Formula; System; Functional; Remark; Mean adsorption energy (per adsorbate, negative for favorable adsorption) at a surface density of 4.0 nm⁻² [eV]; Mean adsorption energy (per adsorbate, negative for favorable adsorption) at a surface density of 8.0 nm⁻² [eV]
overlayer of NO on Al-terminated NiAl(100); surface cell area 1.0 nm²; optB88-vdW//rev-vdW-DF2; "not checked against measurements; at best metastable in rev-vdW-DF2"; -3.95; -3.92